Simulation summary

Formula; System; Functional; Remark; Result
clean (100)-oriented tungsten surface; one impact of a neutral 15 eV He atom, normal incidence, impact parameters 0.93 Å to top-layer W and 1.44 Å to W at depth 1.5 Å, slab at 0 K, depth measured from the topmost host atom, positive inward; r²SCAN molecular dynamics; one trajectory, not a mean; "distance from the projectile to its nearest atom (at 0.5 fs) 3.50 Å; distance from the projectile to its nearest atom (at 2.9 fs) 2.88 Å; distance from the projectile to its nearest atom (at 5.3 fs) 2.27 Å; distance from the projectile to its nearest atom (at 7.8 fs) 1.70 Å; distance from the projectile to its nearest atom (at 10.5 fs) 1.27 Å; distance from the projectile to its nearest atom (at 13.6 fs) 1.53 Å"
clean Si(100) surface with the p(2×2) buckled-dimer reconstruction; one impact of a neutral 50 eV Ar atom, incident at 30° from the normal, on a line that passes 0.40 Å from Si 0.7 Å below the top and 1.33 Å from Si 1.4 Å below the top, slab at 0 K, depths below the host's highest atom, negative above it; r²SCAN molecular dynamics; one trajectory, not a mean; "distance from the projectile to its nearest atom (at 23.2 fs) 1.35 Å; distance from the projectile to its nearest atom (at 30 fs) 2.01 Å; distance from the projectile to its nearest atom (at 73.4 fs) 2.72 Å; distance from the projectile to its nearest atom (at 121.5 fs) 2.68 Å; distance from the projectile to its nearest atom (at 156 fs) 3.22 Å; distance from the projectile to its nearest atom (at 201.6 fs) 4.23 Å"